Calculated properties

With DFT (r2SCAN), we obtain for D022 zirconium trialuminide an imaginary dielectric function ε_2 (interband only) at 0.5 eV of 17, an imaginary dielectric function ε_2 (interband only) at 0.75 eV of 19, an imaginary dielectric function ε_2 (interband only) at 1 eV of 15, an imaginary dielectric function ε_2 (interband only) at 1.25 eV of 12, an imaginary dielectric function ε_2 (interband only) at 1.5 eV of 16 and an imaginary dielectric function ε_2 (interband only) at 2 eV of 18.
Calculations on NaCd2CrF8 (Cmmm) with r2SCAN+U shifted to the HSE06 gap yield a refractive index n (λ → ∞) of 1.50, an ε_inf of 2.24, an index of refraction at 589 nm of 1.51, an optical anisotropy Δn in the long-wavelength limit of 0.030, a birefringence at a wavelength of 589 nm of 0.031 and a constringence of 66.
With r2SCAN+rVV10, we obtain for CScY (P3m1, #156) an average volume of yttrium atoms by Bader partitioning of 21.9 Å^3, an average volume of scandium atoms by Bader partitioning of 19.0 Å^3 and an average volume of carbon atoms by Bader partitioning of 20.4 Å^3.
Calculations on Ga4NbV2 (I4/mmm, #139) with DFT (r2SCAN) yield an average volume of niobium atoms by Bader partitioning of 16.7 Å^3, an average volume of vanadium atoms by Bader partitioning of 11.3 Å^3 and an average volume of gallium atoms by Bader partitioning of 16.4 Å^3.
Calculations on CaLa2TiO6 (R-3) with DFT (r2SCAN) yield a shear modulus of elasticity of 50.4 GPa, a Young's modulus (Y) of 134 GPa, a Poisson's ratio of 0.33, a mass density of 5.64 g/cm3, a bulk modulus under hydrostatic loading of 130 GPa and an A_U of 2.3.
Calculations on Ac3N2Sb (Cmcm, #63) with r2SCAN with spin–orbit coupling yield a r2SCAN band gap with spin-orbit coupling of 1.17 eV.
Calculations on FeOCl-type titanium nitride bromide with hybrid DFT (HSE06) yield a calculated energy band gap of 1.6 eV.
Calculations on ZnGaCrO4 (Imma) with r2SCAN+U yield a single-crystal elastic constant C44 of 106 GPa, a single-crystal elastic constant C55 of 110 GPa and a single-crystal elastic constant C66 of 58.3 GPa.